Computed values

r²SCAN+rVV10 gives the band of the O-H stretch of weakly hydrogen-bonded OH bonded to Si (one mode per cell) at the reacting site before the step O-MoCl4* + H2S → O-MoCl3(SH)* + HCl (earlier: MoCl5 binds at O-H and loses Cl as HCl) on OH-terminated α-cristobalite SiO2(101) with 4.9 single Si-OH groups per nm² (supercell cross-section 1.6 nm²) (remark: not checked against measurements) an IR band intensity per simulation cell (electric field along the surface normal) of 20 km/mol.